boundary diffusion of Ta along the Σ5 (001) TGB in face-centered cubic Rh by RPBE (remark: the same calculation in r2SCAN missed its lab check) -> diffusion barrier of the Ta_RhV_Rh pair along [310] 0.64 eV, diffusion barrier of the Ta_RhV_Rh pair along [-130] 0.64 eV